Compound & Case & Theory & Nearest-neighbour distance d$_{NN}$ of Pd (neighbour: Si), charge 0 [Å] \\
\hline
beta-molybdenum disilicide & Pd interstitial defect & DD-RSH-CAM & 2.14 \\